Formula & Symmetry & Method & Remark & Mixing energy relative to GeSe and PbSe in the R-3m structure [meV atom⁻¹] \\
\hline
PbGeSe2 & Cm & HISS+SOC & doubtful: it includes the strain energy of another functional's geometry & 41.68 \\